DFT results

LDA predicts that the (11-20) surface of MgAg [R-3m] (4.5 Å film) has a mean distance to the nearest neighbour of 2.779 Å, a distance between the film's outermost nuclei of 3.114 Å and a shortest distance between two atoms of 2.689 Å.

r²SCAN predicts that a V_In^0 center in GaInCu2O4 [Pmma] (calculated in a cell of 32 atoms) has a net spin moment of the cell of 3 μB and a largest spin moment on one atom of 0.270 μB.

GGA-PBEsol gives the (010) surface of Ca2PbO4 [Pbam] (4.9 Å film) an electron affinity of 3.19 eV.

GGA-PBEsol predicts that the (010) FeMnB2 surface [Pmc21] (d_slab = 8.1 Å) has a work function of 4.91 eV.

optB88-vdW gives a V_S^0 center (site 4 of 4) in WSSe [Pm] (relative to the pure elements, supercell of 24 atoms) (remark: doubtful: it includes the strain energy of another functional's geometry) a formation energy of 3.49 eV.

LDA gives AlB3P2As2 [R3m] (remark: without LO-TO splitting) a highest zone-center phonon of 757 cm-1.

GGA-PBE gives a (100)-oriented film of Ni2GeSi (thickness ≈ 9 Å, Pt substituted for the outermost Ge) a work function of 4.91 eV.

GGA-PBEsol gives a Sn_Sb center in pyrite-type PtSb2 [Pa-3] (site fraction 1/16) a density of states within about 0.4 eV of the Fermi level of 0.247 states/eV per atom.

RPBE predicts that a Pb_In center in Ga2InScO6 [R3] (site fraction 1/4) has a net spin moment of the cell of 0.992 μB and a largest spin moment on one atom of 0.243 μB.

GGA-PBEsol predicts that the (10-10) NbSiC2 surface [P63mc] (d_slab = 11.0 Å) (remark: doubtful: it includes the strain energy of another functional's geometry) has a surface energy of 1.78 J/m2.

GGA-PBEsol predicts that the (100) In4AgNi surface [I422] (d_slab = 6.8 Å) has a work function of 4.22 eV.

GGA-PBEsol gives GaIn2PAs2 [P3m1] (remark: doubtful: it includes the strain energy of another functional's geometry) a formation energy of -0.22 eV/atom.